- InGa2N2As (Imm2), ε_biax = -1.5% in the (001) plane: r²SCAN volume 15.8 Å³ per atom
- Ta4Nb3 (P6/mmm): r²SCAN volume 18.4 Å³ per atom
- Hf6CNO (P312), -1.5% uniaxial deformation along [1-100]: r²SCAN density of states within about 0.2 eV of the Fermi level 0.603 states/eV per atom, energy relative to the unstrained cell 3.130 meV/atom, uniaxial stress, positive in tension -4.231 GPa
- La4Cu2O (I4/mmm): GGA-PBEsol bulk modulus 67 GPa